{"compound": "Al4 Sr1", "space_group": "I4/mmm", "system": "isolated Sn impurity", "method": "DFT-r2SCAN", "remark": "it replaces Al; with a chemical potential of -0.2 eV for the replaced atom", "solution energy E_sol (elemental solute reference) [eV]": -0.15}
{"compound": "B2 Ir1 V2", "space_group": "Pnnm", "system": "isolated Cu impurity", "method": "DFT-r2SCAN", "remark": "it replaces Ir; with a chemical potential of -0.35 eV for the replaced atom", "solution energy E_sol (elemental solute reference) [eV]": 0.62}
{"compound": "Mn3Al10", "space_group": "P63/mmc", "system": "dilute Ru solute", "method": "DFT-r2SCAN", "remark": "it replaces Mn; with a chemical potential of -0.93 eV for the replaced atom", "solution energy E_sol (elemental solute reference) [eV]": -2.06}
{"compound": "monoclinic Nb6C5", "space_group": "C2/m", "system": "isolated Ga impurity", "method": "DFT-r2SCAN", "remark": "it replaces C; with a chemical potential of -1.19 eV for the replaced atom", "solution energy E_sol (elemental solute reference) [eV]": 2.53}
{"compound": "Au2 U1", "space_group": "P6/mmm", "system": "isolated Mn impurity", "method": "DFT-r2SCAN", "remark": "it replaces Au; with a chemical potential of -0.72 eV for the replaced atom", "solution energy E_sol (elemental solute reference) [eV]": 0.21}
{"compound": "fct CoPt", "system": "isolated Mo impurity", "method": "DFT-r2SCAN", "remark": "it replaces Co; with a chemical potential of -0.1 eV for the replaced atom", "solution energy E_sol (elemental solute reference) [eV]": -0.34}
{"compound": "Al1 Cu1 Y1", "space_group": "P-62m", "system": "isolated Ru impurity", "method": "DFT-r2SCAN", "remark": "it replaces Cu; with a chemical potential of -0.52 eV for the replaced atom", "solution energy E_sol (elemental solute reference) [eV]": -0.84}
{"compound": "D03 Ta3W", "system": "isolated Mn impurity", "method": "DFT-r2SCAN", "remark": "it replaces Ta; with a chemical potential of -0.01 eV for the replaced atom", "solution energy E_sol (elemental solute reference) [eV]": 0.18}